tBuOH adsorbed on Ru(0001), with a quarter layer of O in hcp hollows (2×2), associative (non-dissociative) adsorption at 0.99 nm⁻²
functional: rev-vdW-DF2
shortest bond length between an O atom of the adsorbate and an Ru atom of the surface: 2.25 Å